First-principles data

Crystal; Symmetry; Case; Method; Remark; Result
AsTaTe; Immm; (001)-oriented surface, 19.3 Å film; r2SCAN+SOC; doubtful: it includes the strain energy of another functional's geometry; surface energy σ 1.1 J/m2
AsSc2Se; R-3m; (11-20)-oriented surface, 5.7 Å film; DFT-HSE06; -; theoretical bandgap energy 0.0 eV
AlCuPt2; P4/mmm; Be dopant on a Cu site (Be_Cu), 1 in 8; DFT-HSE06; -; density of states within about 0.4 eV of the Fermi energy 0.175 states/eV per atom
Cd4HgS6Zn; Cm; -; DFT-r2SCAN; -; formation energy -0.7 eV/atom
AsEuRbS3; P21/c; neutral H interstitial (H_i), 24-atom cell; TASK; -; "net spin magnetisation per cell 27 μB; largest atomic spin magnetic moment 6.448 μB"
AlAu6Y; C2/m; (010)-oriented surface, 6.5 Å film; PET-OMAD-S (machine-learned potential); -; surface energy σ 1.2 J/m2
BeZnGe2As4; I-42m; -; DFT-PBEsol; -; lowest optical phonon frequency at Γ (imaginary shown as negative) 78.22 1/cm
Rh3Ta; P63/mmc; (10-10)-oriented surface, 9.5 Å film; r2SCAN+rVV10; doubtful; density of states within about 0.2 eV of the Fermi energy 0.747 states/eV per atom
Ir2Co; C2/m; (100) surface, 18.6 Å film; BLYP; -; work function Φ 4.5 eV
Ga3Mn2Ti; -; (100)-oriented slab, about 8 Å thick ({110} on the underlying tetragonal axes); SOGGA; doubtful; "density of states within about 0.2 eV of the Fermi energy 0.702 states/eV per atom; spin polarization near E_F -10.75 %; largest atomic spin magnetic moment 2.990 μB"
Sn2SrTe3; Immm; (100)-oriented surface, 9.1 Å film; DFT-r2SCAN; -; surface energy σ 0.3 J/m2
Pd2Ti; I4/mmm; W dopant on a Pd site (W_Pd), 1 in 18; DFT-r2SCAN; -; density of states within about 0.4 eV of the Fermi energy 0.668 states/eV per atom
NSSc4; C2/m; (010)-oriented surface, 10.0 Å film; DFT-PBEsol; -; density of states within about 0.2 eV of the Fermi energy 0.991 states/eV per atom
Al4CoCu; P3m1; neutral Al-site vacancy (V_Al) (next to 12 Al), 24-atom cell; DFT-HSE06; doubtful; net spin magnetisation per cell 6.342 μB
Al2GeSe; I-42d; -; SOGGA; -; effective mass of electrons 0.32 m0
Ti6CN2; P42/mnm; -; DFT-HSE06; -; theoretical bandgap energy 0.0 eV
Ir2Ti3W; P4/mmm; (110)-oriented surface, 8.8 Å film; r2SCAN+rVV10; -; density of states within about 0.2 eV of the Fermi energy 0.821 states/eV per atom
Ca2Pt3RuSi4; P-4m2; neutral Pt-site vacancy (V_Pt) (4-fold site), 40-atom cell; DFT-r2SCAN; -; "mean outward NN displacement Δr around the defect -0.124 Å; max. displacement of host atoms 0.145 Å"
BrO4Tl; Pnma; -; DFT-r2SCAN; -; volume 18 Å³/atom
Al2C4NbTi5; P-3m1; -; DFT-PBEsol; -; "elastic stiffness constant C33 294.6 GPa; elastic stiffness constant C44 132.9 GPa; Poisson's ratio (Voigt–Reuss–Hill average) 0.196"
CoPt6Rh2Sc3; C2/m; -; optB88-vdW; -; net spin moment 0.1 Bohr magnetons per atom
Hf2Ge; I4/mcm; Sb substituting for Ge, 1 in 8; AM05; doubtful: it includes the strain energy of another functional's geometry; energy of substitution 0.9 eV
Cs2Ge3Te5; C2/m; -; DFT-r2SCAN; -; formation energy -0.5 eV/atom
La2RuIrP2O2; P-4m2; -; PBEsol+DMFT; -; "maximum PM-phase persistent d-shell moment 0.033 μB; largest instantaneous d-shell magnetic moment 1.443 μB"